Calculated properties

PBEsol+U gives the (010) surface of Li2UBr6 [C2/m] (d_slab = 11.7 Å) an ionization energy of 6.86 eV. LDA predicts that the (11-20) surface of InAlAsSb [R3m] (d_slab = 4.3 Å) has an ionization energy of 5.32 eV. HSE06+D3(BJ) predicts that a freestanding sheet of Nb2Mo2S3Se5 [Cm] (thickness of 2 layers) (remark: doubtful) has an ionization energy of 6.07 eV. vdW-DF-C09 gives a sheet of Hf2ZrS2Se4 [C2/m] (2 layers) an ionization energy of 5.76 eV. LDA+U gives the (001) surface of Al2V2O7 [C2/c] (9.7 Å film) an ionization energy of 6.10 eV. PBEsol predicts that the (10-10) surface of NaN3 [R-3m] (6.3 Å film) has an ionization energy of 5.17 eV. LDA predicts that a freestanding sheet of Hf2TiS6 has an ionization energy of 6.39 eV. HSE06 predicts that the (010) surface of Ag2CrGaF8 [Cmmm] (d_slab = 7.6 Å) has an ionization energy of 8.25 eV. HSE06 gives the (010) surface of SnGe2SeTe2 [Cm] (d_slab = 8.3 Å) an ionization energy of 4.72 eV. HSEsol predicts that the (11-20) surface of Y2ScN3 [P-3m1] (d_slab = 5.0 Å) has an ionization energy of 3.22 eV. r2SCAN gives the (110) surface of MnO2 [I4/m] (d_slab = 20.6 Å) (remark: not the ground state) an ionization energy of 7.39 eV. PBEsol gives a (100) film of Ba2CdB2O6 (about 8 Å thick, with Pb for the outermost Ba) an ionization energy of 5.52 eV. LDA predicts that a freestanding sheet of ZrPtSe4 [C2/m] (thickness of 2 layers) has an ionization energy of 5.47 eV. r2SCAN gives the (100) surface of CsRbSb2S4 [C2] (d_slab = 19.7 Å) an ionization energy of 4.64 eV. WC predicts that the (100) surface of HfGeO4 [P-42_1m] (d_slab = 6.9 Å) has an ionization energy of 7.57 eV. r2SCAN predicts that a (100) slab of ScIn4N5 (approx. thickness: 7 Å, orientation: {310} (parent cubic basis), substitution: Ga for outermost In) has an ionization energy of 5.13 eV. r2SCAN gives the (100) surface of ScSeS [P2_1] (d_slab = 7.4 Å) (remark: doubtful: the cells may differ in a second way, such as a distortion that only some of them made, so their differences needn't come from the stated change) an ionization energy of 5.12 eV. WC gives the (0001) surface of Mg3BN3 [P6_3/m] (d_slab = 4.5 Å) an ionization energy of 4.83 eV. PBEsol+U predicts that the (110) surface of TiGeO4 [C2/m] (d_slab = 7.0 Å) has an ionization energy of 7.41 eV. r2SCAN gives the (100) surface of CdO [I4/m] (9.0 Å film) an ionization energy of 5.14 eV. optB88-vdW gives a freestanding sheet of Hf2S3Se [Pm] (thickness of 3 layers) (remark: doubtful) an ionization energy of 6.19 eV. HSE06 predicts that the (010) surface of InAl2Sb3 [Cc] (d_slab = 6.7 Å) has an ionization energy of 5.18 eV. HSE06 predicts that the (101) surface of AuGaSe2 [P4_2/m] (d_slab = 13.2 Å) has an ionization energy of 6.55 eV. vdW-DF-C09 predicts that the (001) surface of Sr2La2O5 [Cmce] (d_slab = 10.2 Å) has an ionization energy of 3.71 eV. r2SCAN predicts that the (11-20) surface of Mg2CdHgSe4 [P3m1] (4.3 Å film) has an ionization energy of 6.18 eV. r2SCAN+D3(BJ) gives a freestanding sheet of PdSnSe4 [C2/m] (thickness of 2 layers) an ionization energy of 5.85 eV. HISS gives the (11-20) surface of CaHgBr2 [R-3m] (6.2 Å film) an ionization energy of 6.17 eV. HISS gives the (010) surface of SnGeSeTe [R3m] (d_slab = 4.2 Å) an ionization energy of 5.18 eV. r2SCAN predicts that the (11-20) surface of In3Ga2P2Sb3 [R3m] (d_slab = 6.5 Å) has an ionization energy of 5.07 eV. r2SCAN gives the (100) surface of MgZn2SSe2 [I-4m2] (d_slab = 4.0 Å) an ionization energy of 6.27 eV. HSE12s+SOC predicts that the (010) surface of Sr2LuBiO6 [P21/c] (11.9 Å film) has an ionization energy of 6.67 eV. HSE12 predicts that a freestanding sheet of Bi5SbSe3Te6 [Cm] (thickness of 2 layers) (remark: doubtful) has an ionization energy of 5.73 eV.